DFT results

TaCrGe(10-10) surface (P-62m, No. 189), t_film = 17.4 Å
functional: DFT (PBEsol)
surface energy γ: 2.70 J/m^2

Pb4SnSe5(100) surface (C2/m, No. 12), t_film = 6.2 Å
functional: HSE12
electron affinity χ: 3.81 eV